Calculated properties

When Ni(CO)4 adsorbed on Si-terminated NiSi2(111) is calculated with r2SCAN+rVV10//rev-vdW-DF2 (remark: the same calculation in rev-vdW-DF2 missed its lab check on binding energies), the harmonic free energy of adsorption at 10 Pa (200 °C) is 0.78 eV, the harmonic free energy of adsorption at 10 Pa (300 °C) is 1.02 eV and the harmonic free energy of adsorption at 10 Pa (400 °C) is 1.25 eV.
When a Zn–H defect pair (Zn_Si–Hᵢ) in diamond cubic elemental silicon (charge -1, Cs symmetry, local vibrational mode: the highest of 2, mainly a stretch of Si-H) is calculated with r2SCAN (remark: rough, as the stretch pulls hard on its neighbours), the isotope shift of the harmonic wavenumber (D in place of the defect's H) is -631.4 cm-1, the harmonic H/D wavenumber ratio (D in place of the defect's H) is 1.398 and the isotope shift of the harmonic wavenumber (³⁰Si in place of ²⁸Si at a Si 1.50 Å from the defect's H) is -1.6 cm-1.